Computed values

[DFT-r2SCAN] Na₂O [P4/nmm]: net moment = 0.00 μB/atom
[r2SCAN+rVV10] Tl₃WO₃F₃ [P2₁]: net moment = 0.00 μB/atom
[DFT-r2SCAN] CoBeSi [Pnma]: net moment = 0.00 μB/atom
[r2SCAN+rVV10] KBr2F [P4/mmm]: net moment = 0.00 μB/atom
[r2SCAN+rVV10] K₂MgB₃P₅ [P2₁]: net moment = 0.00 μB/atom
[DFT-r2SCAN] Fe₂O(AsO₄) [C2/m]: net moment = 0.00 μB/atom
[r2SCAN+rVV10] Zr₅S₉F₂ [C2/m]: net moment = 0.00 μB/atom
[DFT-PBE] SrCaGd2O5 [Cmcm]: net moment = 0.00 μB/atom
[DFT-r2SCAN] TbAuHg₆ [Fm3̄m] (remark: 4f moments left out): net moment = 0.00 μB/atom
[DFT-r2SCAN] ZrAlGe [Cmcm]: net moment = 0.00 μB/atom
[DFT-PBE] ScCrC₂ [P6₃/mmc]: net moment = 0.00 μB/atom
[DFT-r2SCAN] Cs₂NaPd₃Tl₄ [R3m]: net moment = 0.05 μB/atom
[r2SCAN+rVV10] Be₂H(NH₂)Br₂ [C2]: net moment = 0.00 μB/atom
[DFT-PBE] CsKIBr [Pmmn]: net moment = 0.00 μB/atom
[r2SCAN+rVV10] CoAlO2(OH)2 [Pmc21]: net moment = 0.00 μB/atom
[DFT-r2SCAN] CaNi₅ [P6/mmm]: net moment = 0.42 μB/atom